DFT results

[r²SCAN] AgZnPS4 (I-4): maximum phonon frequency = 562 cm-1, highest LO phonon frequency at Γ = 562 cm-1, average phonon wavenumber = 235 cm-1, Debye temp. (from avg. phonon frequency) = 451 K, maximum phonon gap = 70 cm-1, zero-point vibrational energy = 43.7 meV per atom
[r²SCAN] C15 ZrCo2 (Fd-3m): maximum phonon frequency = 322 cm-1, average phonon wavenumber = 182 cm-1, Debye temp. (from avg. phonon frequency) = 350 K, maximum phonon gap = 0 cm-1, zero-point vibrational energy = 33.9 meV per atom, specific heat at constant volume at 298 K = 0.333 J/g·K; vs experimental value: Debye temperature 420 K (from elastic constants)
[r2SCAN+rVV10] Sb2OSe2 (C2/m, no. 12): maximum phonon frequency = 628 cm-1, highest LO phonon frequency at Γ = 620 cm-1, average phonon wavenumber = 180 cm-1, Debye temp. (from avg. phonon frequency) = 346 K, maximum phonon gap = 0 cm-1, zero-point vibrational energy = 33.5 meV per atom
[r²SCAN] La3ScO6 (Cmc21, no. 36): maximum phonon frequency = 653 cm-1, highest LO phonon frequency at Γ = 647 cm-1, average phonon wavenumber = 284 cm-1, Debye temp. (from avg. phonon frequency) = 546 K, maximum phonon gap = 22 cm-1, zero-point vibrational energy = 52.9 meV per atom
[r2SCAN+rVV10] Sr2Ca2Bi2O (I4/mmm, no. 139): maximum phonon frequency = 368 cm-1, highest LO phonon frequency at Γ = 329 cm-1, average phonon wavenumber = 144 cm-1, Debye temp. (from avg. phonon frequency) = 277 K, maximum phonon gap = 0 cm-1, zero-point vibrational energy = 26.9 meV per atom
[r²SCAN] CsCOF3 (P21/c, no. 14): maximum phonon frequency = 1629 cm-1, highest LO phonon frequency at Γ = 1629 cm-1, average phonon wavenumber = 408 cm-1, Debye temp. (from avg. phonon frequency) = 783 K, maximum phonon gap = 591 cm-1, zero-point vibrational energy = 75.9 meV per atom
[r²SCAN] CoNiSi (Pnma): maximum phonon frequency = 413 cm-1, average phonon wavenumber = 249 cm-1, Debye temp. (from avg. phonon frequency) = 478 K, maximum phonon gap = 55 cm-1, zero-point vibrational energy = 46.4 meV per atom, specific heat at constant volume at 298 K = 0.450 J/g·K
[r²SCAN] Fe15Ni (Pm-3m, no. 221): maximum phonon frequency = 312 cm-1, average phonon wavenumber = 222 cm-1, Debye temp. (from avg. phonon frequency) = 427 K, maximum phonon gap = 0 cm-1, zero-point vibrational energy = 41.4 meV per atom, specific heat at constant volume at 298 K = 0.403 J/g·K